PH3 adsorbed on amorphous HfO2 with 6.7 F per nm², coverage 0.84 per nm², intact by r2SCAN+rVV10 (remark: one small patch, and a learned potential made the glass; the surface is metastable, as it has a lower form; a bond of the surface opens) -> shortest bond from adsorbate P to surface Hf 2.83 angstrom, largest Δr(P–H) upon adsorption -0.013 angstrom
single Sb-for-Ni substitution 2.1 Å under the mixed Al–Ni termination of NiAl(110) by rev-vdW-DF2 (remark: metastable, as a structure with a displaced host atom lies over 1 eV lower) -> height of Sb relative to the top atomic plane of the clean surface -1.74 angstrom, displacement Δr of Sb from its nominal lattice site 0.40 angstrom, nearest-neighbor Sb–Ni distance 2.59 angstrom, nearest-neighbor Sb–Al distance 2.67 angstrom, Sb Bader charge -0.97 e, greatest distance moved by a host atom 0.61 angstrom
amorphous mixed oxide of indium, gallium and zinc in the atomic proportions 1:1:4, In atom (with a share of the trapped electrons; neighbours O at 2.04, 2.17, 2.28 and 2.33 Å; nearest metal In at 2.77 Å; 4.16 Å from the defect) at interstitial H (charge -1; as a hydroxyl; nearest metals Ga at 2.5 Å, Zn at 2.7 Å, In at 2.8 Å, Ga at 3.4 Å and Zn at 3.6 Å) by LAK ΔSCF on r2SCAN geometries (remark: not checked against measurements; a learned potential made the glass; metals trap two of the electrons, and in HSE06 such forms are almost never as stable as charge +1; includes a lasting rearrangement of the glass; without the cell's charged background, about 0.2 eV higher per unit of positive charge) -> In 3d core-level binding energy shift relative to the In average in the defect-free film -0.74 eV
bixbyite indium sesquioxide [Ia-3], Mn_In defect, 0 charge state, total spin 2, In site with 6 bonds to O averaging 2.19 Å, approximate point group C2 by PBEsol on HSE06 geometries -> sum of In atomic spin populations 0.15 electrons, sum of Mn atomic spin populations 3.57 electrons, sum of O atomic spin populations 0.28 electrons
the reaction SiH3OC(CH3)(CHC(CH3)(O))* → SiH2OC(CH3)(CHC(CH3)(O))* + H* on Mo(110) by harmonic transition-state theory on RPBE//rev-vdW-DF2 (remark: it probably has a faster way to split) -> log10 of the reverse rate constant in s⁻¹ at 300 °C, per site at unit coverages 10.7, log10 of the reaction probability per incident gas molecule at 300 °C 0.0
formation of CH3NC* and H* from adsorbed CH3NCH on (010)-oriented ScSi with Sc/Si surface termination (Miller indices for c < a < b) by rev-vdW-DF2 (remark: not checked against measurements) -> surface reaction energy ΔE, each adsorbate in its own cell -0.01 eV
RuH(PF2)2(PF3)2* dissociation into RuH(PF2)(PF3)2* and PF2* on Ru(0001) by rev-vdW-DF2 (remark: the saddle has no imaginary mode on a rigid slab; the path may not begin at the reactant's pose) -> length of the breaking Ru-P bond in the transition state 2.86 angstrom, net Bader charge of the adsorbate at the transition state -0.51 e, ZPVE correction to the forward barrier height -0.03 eV
MoCo2B4 [Immm], r2SCAN-relaxed structure, a < b < c by PBEsol + Boltzmann transport with a constant mean free path (remark: not checked against measurements) -> orbital magnetoresistance with the field perpendicular to the current (three-axis average, field × mean free path = 100 T nm) 0.85 %, orbital magnetoresistance with the field perpendicular to the current (three-axis average, field × mean free path = 1000 T nm) 25 %, longitudinal orbital magnetoresistance Δρ/ρ at Bℓ = 100 T nm, averaged over three axes 0.34 %, longitudinal orbital magnetoresistance Δρ/ρ at Bℓ = 1000 T nm, averaged over three axes 11 %
amorphous mixed oxide of indium, gallium and zinc in the atomic proportions 1:3:2, O atom (bonded to 1 Ga and 2 Zn at 1.86 to 1.91 Å), undefected host, quenched structure no. 4 by HSE06 on r2SCAN geometries (remark: such values missed their lab check; a learned potential made the glass) -> ¹⁷O quadrupolar coupling constant C_Q 4.64 MHz
OH-terminated amorphous MoO3 (4.1 groups/nm², a model for natively oxidized Mo) relative to OH-terminated amorphous SiO2 (4.1 groups/nm²), initial uptake of HfCl4 after the inhibitor 3-hexyne (100 Pa; a full layer wherever it stays), precursor pressure of 10 Pa by transition-state theory on r2SCAN+rVV10 (no better than guessing on published processes) (remark: this method missed its lab check on sticking probabilities; first steps on ideal surfaces, not a film's selectivity; one patch of a glass that a learned potential made; the slab has a lower form; this approach missed its lab check on selectivity; uptake on oxidised Mo is rough) -> lg of the uptake rate on surface-oxidised Mo relative to that on SiO2, at 150 °C 0.0, lg of the uptake rate on surface-oxidised Mo relative to that on SiO2, at 250 °C -0.3, lg of the uptake rate on surface-oxidised Mo relative to that on SiO2, at 350 °C -0.7
tetragonal (P42/nmc) ZrO2:In with In at a cation-site fraction of 6.25% and compensating V_O at an O-site fraction of 1.56%, in-plane lattice fixed to the polar phase's (111) plane at +2% biaxial strain, most stable orientation of this phase, one Zr30In2O63 special quasirandom structure by r2SCAN+rVV10 (remark: this method missed its lab check; the tetragonal cell is distorted, and is tetragonal only on average) -> mean static dielectric constant at fixed strain 35.6, static relative permittivity perpendicular to the film plane, strain held fixed, 4-fold axis inclined about 55° to the normal 27.2, lowest eigenvalue of the clamped static dielectric tensor 19.5, intermediate principal low-frequency dielectric constant at constant strain, ionic plus electronic 33.0, largest eigenvalue of the static dielectric tensor at fixed strain 54.5
SrPd2Ge2 [I4/mmm], r2SCAN-optimized geometry by LAK + Boltzmann transport with a constant mean free path (remark: the same calculation in r2SCAN missed its lab check) -> ordinary RH at 295 K (H ∥ a, low-field limit, negative if electron-like) 0.221 ×10⁻¹⁰ m³/C, low-field ordinary RH (295 K, H ∥ c) 0.806 ×10⁻¹⁰ m³/C, ordinary ⟨RH⟩ (295 K, B → 0, orientation average) 0.416 ×10⁻¹⁰ m³/C
low-density a-InGaZnO4 (ρ = 4.75 g/cm³), Ga atom (with a share of the trapped electrons; neighbours O at 1.87, 1.89 and 1.94 Å; nearest metal In at 2.95 Å; 1.7 Å from the defect) at an O vacancy (charge 0; the missing O was bonded to 1 In, 1 Ga and 1 Zn; nearest metals In at 1.7 Å, Ga at 1.7 Å, Zn at 2.4 Å, Ga at 3.0 Å and Zn at 3.7 Å) by LAK ΔSCF on r2SCAN geometries (remark: not checked against measurements; a learned potential made the glass) -> Ga 2p core-level binding energy shift relative to the Ga average in the defect-free film -0.14 eV
Co interstitial in a-Si2N2O, charge state 0, averaged over the lowest-energy site in each cell by PBEsol on r2SCAN geometries (remark: not checked against measurements; a learned potential made the glass; the guest binds to a flaw of the glass in some cells; the glass settled further in some cells; this method may prefer other sites) -> incorporation energy with respect to bulk Co 2.24 eV, dissolution energy with respect to a free Co atom -3.58 eV
amorphous indium gallium oxide (2:1 In:Ga) with one O replaced by N, O site, original bond lengths 1.85 Å (Ga), 2.07 Å (In), 2.11 Å (In) by DD-PBE0 (remark: a learned potential made the glass; not checked against measurements, and a related check on crystals missed; a single hole may be bound too weakly; one site in one model; may include the glass's own relaxation) -> correlation energy U 0.68 eV
CsCl-type RhAl(110) under a thin melt-quenched SiO2 layer, layer of 39 atoms per nm², mean of 2 samples, 100 Å² surface cell by LAK + Boltzmann transport (remark: the same calculation in r2SCAN missed its lab check on pure metals; a learned potential made the layer; a wider cell would probably scatter more) -> diffuse scattering fraction 1 - p (0 for specular scattering) 0.264, resistivity size-effect coefficient per surface, Δρ × t, thick-film limit, average over current directions 7.73 μΩ cm nm, (ρ_film − ρ0)·t/2 for a thick film with two identical surfaces, j ∥ [001] 7.95 μΩ cm nm, (ρ_film − ρ0)·t/2 for a thick film with two identical surfaces, j ∥ [1-10] 7.70 μΩ cm nm
cyclo[CCHCHCHCH]/CoSi2(111) adsorption system (Si-terminated surface) by rev-vdW-DF2 (remark: this method missed its lab check) -> ΔEf [CH4(g)/H2(g) reference] 5.64 eV
a-SiO2 with an OH site density of 4.1 sites/nm², reaction Mo(CO)6 → Mo(CO)5* + CO at a full inhibitor layer of 2,2,6,6-tetramethyl-3,5-heptanedione (enol) (bound by Hthd + OH* → C11H19O2* + H2O; 1.4 per nm²), surface cell area 1.45 nm², p = 10 Pa by transition-state theory on ωB97M-V//r2SCAN+rVV10 (remark: not checked against measurements; an unconfirmed saddle; one patch of a glass that a learned potential made; the reference layer relaxed to a lower form; the slab has a lower form; with estimated vibrations) -> Arrhenius activation energy at 250 °C, relative to the adsorbed state 1.59 eV, log k (base 10, k in s⁻¹) for the surface reaction from the adsorbed state at 250 °C -3.2, log10 of the backward rate constant (s⁻¹) at 250 °C 6.2, log10 of the reaction probability per surface collision at 250 °C -14.5
deprotonation of [ZrF(OH)3(H2O)2] to [ZrF(OH)4(H2O)]⁻ and H⁺ in aqueous solution by ωB97M-V/SMD//B3LYP-D4 with 12 explicit outer waters plus a DLPNO-CCSD(T) correction found without them (remark: the same calculation in ωB97M-V/SMD missed its lab check; the method's mean absolute error on like measurements is 1.9 log units) -> pK_a at 25 °C 5.0
wurtzite AlN:Si with 6.25% cation-site substitution and 2.08% of cation sites vacant for charge compensation, (0001) thin film under -2% biaxial strain, one quasirandom Al44Si3N48 supercell, monodomain state by r²SCAN (remark: not checked against measurements) -> piezoelectric coefficient e33 1.14 C/m², piezoelectric coefficient e31 -0.68 C/m², piezoelectric coefficient e15 -0.45 C/m², effective piezoelectric stress coefficient e31,f of a clamped film -0.95 C/m²
zinc monoxide, Si_Zn defect, q = +2, w/o free-carrier scattering, directional avg. by PBEsol (partly with r2SCAN force constants) + T-matrix and Boltzmann transport (remark: the same calculation in r2SCAN missed its lab check on dopants that give free carriers; the defect's scattering is probably a little low) -> phononic thermal conductivity at 300 K with 1 × 10¹⁷ defects per cubic centimeter 46.4 W/m·K, kL (300 K, defect conc. 1e18 cm⁻³) 46.2 W/m·K, phonon thermal conductivity at 300 K and a defect density of 1 × 10¹⁹ cm⁻³ 44.2 W/m·K, phonon thermal conductivity at 300 K and a defect density of 1 × 10²⁰ cm⁻³ 33.5 W/m·K, 300 K lattice thermal conductivity at a defect density of 1E21 cm-3 15.3 W/m·K
amorphous Al2O3 with 7.2×10¹⁴ F atoms/cm², reaction Al(acac)2* + F* + Sn(acac)2(g) → Al(acac)3* + SnF(acac)(g) at a top Al atom (originally bonded to 2 O and 2 F), cell area 1.11 nm² by rev-vdW-DF2//r2SCAN+rVV10 (remark: not checked against measurements; a state may be metastable; crowded by its periodic images; one patch of a glass that a learned potential made; the surface is metastable, as it has a lower form) -> ΔE_uptake of the ligand 0.14 eV
adsorbate-free W(110), C atom (in CH3; bonded to 3 H, and to 3 W of the surface) of reacted SiMe2(NMe2)2 (split into C5H15N2Si (on W) and CH3 (on W)), adsorbed at a surface density of 0.88 × 10¹⁴ per cm² by PBEsol ΔSCF on r2SCAN+rVV10 geometries (remark: not checked against measurements; other products may be lower) -> vacuum-referenced C 1s binding-energy shift (work function of the adsorbate-free surface added) vs. gas-phase SiMe2(NMe2)2 (C bonded to 3 H and Si) -0.12 eV
gas-phase unimolecular decomposition of the AlCl(OH) cation to the AlCl cation and neutral OH by ωB97M-V//ωB97X-D3(BJ) (remark: not checked against measurements) -> 0 K dissociation energy 5.04 eV